Calculated properties

Task: estimate the HSE06-D3(BJ)//r2SCAN+rVV10 result for trichloro(cyclopentadienyl)hafnium adsorbed on a full inhibitor layer of bis(dimethylamino)dimethylsilane (bound by SiMe2(NMe2)2 + H* → SiC4H12N* + C2H7N; 2.1 per nm²), less one molecule per cell, on a-SiO₂ slab with 4.1 surface OH per nm² (1.45 nm² cell) (remark: not checked against measurements; one patch of a glass that a learned potential made; the reference layer relaxed to a lower form; the slab has a lower form).
Answer: molecular adsorption energy (negative if bound) -0.85 eV